DFT results

In4AlAs5 (I-4); PBEsol; V/N 27.0 Å³ per atom